Simulation summary

According to r2SCAN+D3(BJ), Al4TeSeS2 (P3m1) (+1% (0001) biaxial strain) has an average volume per atom of 25 Å^3/atom.